1. HgZn2O3 (space group Fdd2): DFT-r2SCAN Hg RMS displacement per axis at 0 K 0.043 Å, Zn RMS displacement per axis at 0 K 0.045 Å, O RMS displacement per axis at 0 K 0.057 Å
2. CaMgAuIn (space group Cmc21): DFT-r2SCAN EFG Vzz (Au) 21.3 ×10²¹ V/m², EFG asymmetry parameter η at the Au site 0.02, Au quadrupolar coupling magnitude 281 MHz, maximum gold nuclear quadrupole resonance (NQR) frequency 141 MHz
3. Ca2RuIrSi2 (space group P-4m2): DFT-r2SCAN Ru quadrupolar coupling magnitude 61.0 MHz, maximum ruthenium nuclear quadrupole resonance (NQR) frequency 18.3 MHz, EFG Vzz (Ir) 21.1 ×10²¹ V/m², EFG asymmetry parameter η at the Ir site 0.00, Ir quadrupolar coupling magnitude 416 MHz, maximum iridium nuclear quadrupole resonance (NQR) frequency 208 MHz
4. calcium metagermanate (space group I41/a), Cr_Ge defect, under growth conditions most conducive to the defect, on the 4a site at (0, 0.25, 0.12): r2SCAN with HSE06 band edges (remark: further charges may be stable) charge-state +1 formation energy (EF at the VB maximum) -1.84 eV, charge-state 0 formation energy (EF at the VB maximum) 1.06 eV
5. Bi12GeO20 (space group I23), interstitial O, in the growth that favours it most: r2SCAN with HSE06 band edges (remark: further charges may be stable) charge-state +2 formation energy (EF at the VB maximum) 0.14 eV
6. ScHf3Co4 (space group Pmmm): r2SCAN + SOC MAE/V 0.070 MJ/m³, anisotropy energy E_ani 0.014 meV per magnetic atom
7. Zn4B6O13 (space group I-43m), at 300 K: DFT-r2SCAN 100 × F_cubic/F_harmonic at classical thermal displacements 11, Γ_4ph as a percentage of Γ_total for heat-carrying phonons 5, coherences' conductivity κC as a percentage of total lattice thermal conductivity 2
8. bismuth pentafluoride (space group I4/m), valence-band holes: HSE06 + SOC (remark: The holes are so heavy that they may hop rather than move in bands, which the calculation assumes) Seebeck coefficient at 300 K and a carrier concentration of 1e+18 cm⁻³ 846 μV/K, Seebeck coefficient at 300 K and a carrier concentration of 1e+19 cm⁻³ 647 μV/K, Seebeck coefficient at 300 K and a carrier concentration of 1e+20 cm⁻³ 449 μV/K, Seebeck coefficient at 300 K and a carrier concentration of 1e+21 cm⁻³ 251 μV/K
9. Ba2SnS3F2 (space group Pnma), free carriers (electrons): r2SCAN + SOC (S²σ/τ)_max at T = 300 K 4.3 ×10¹⁰ W/(m K² s), (S²σ/τ)_max at T = 600 K 7.6 ×10¹⁰ W/(m K² s), (S²σ/τ)_max at T = 900 K 8.8 ×10¹⁰ W/(m K² s)
10. IrPt4 (space group R-3m): DFT-r2SCAN EFG Vzz (Ir) 1.89 ×10²¹ V/m², EFG asymmetry parameter η at the Ir site 0.00, Ir quadrupolar coupling magnitude 37.2 MHz, maximum iridium nuclear quadrupole resonance (NQR) frequency 18.6 MHz
11. Co3In2Ge2 (space group C2/m): r2SCAN + SOC MAE/V 0.28 MJ/m³, anisotropy energy E_ani 0.066 meV per magnetic atom
12. YAuSnS3 (space group Pnma), 197Au Mössbauer spectrum: DFT-r2SCAN Mössbauer quadrupole splitting of gold -5.17 mm/s, EFG Vzz (Au) -48.7 ×10²¹ V/m², EFG asymmetry parameter η at the Au site 0.01
13. Al11O15N (space group P1), Al_N defect, in the growth regime where the defect forms most readily: r2SCAN with HSE06 band edges charge-state +3 formation energy (EF at the VB maximum) -7.29 eV
14. Ba7TeSe5 (space group Cmcm): r2SCAN+rVV10 average volume per atom 38 Å3/atom
15. TiMnB (space group P-62m): r2SCAN + SOC local orbital moment on Mn for spin quantisation along the c axis 0.006 μB, orbital moment per Mn atom (M ∥ a) 0.007 μB
16. ScCo3Ru3P4 (space group P-6m2): r2SCAN + SOC MAE/V 0.20 MJ/m³, anisotropy energy E_ani 0.057 meV per magnetic atom